First-principles data

Compound, Space group, Case, Method, Result
AlNa3Te3, "P21/c, #14", -, HSE06, computed electronic band gap 2.9 eV
Cu2LaMg, "P63/mmc, #194", -, r2SCAN, computed electronic band gap 0.0 eV
CuFS, "P-1, #2", -, r2SCAN, net magnetization 0.0 Bohr magnetons per atom
N2NbSc, "P63/mmc, #194", -, r2SCANh, computed electronic band gap 0.4 eV
Nb5Ga2Sn, Fmmm, -, r2SCAN, volume 18 A^3/atom
Ag2CuTaTe4, "P-42m, #111", "neutral tellurium-site vacancy, Te-rich", r2SCAN+rVV10, E_form 2.8 eV
CrMo7S16, "P-6m2, #187", -, r2SCAN+rVV10, volume 18 A^3/atom
B2C2La, "P4/mbm, #127", no spin, r2SCAN, crystallographic density D_x 5.27 g/cm³; E_coh 6.83 eV/atom; DOS at E_F 0.178 per eV per atom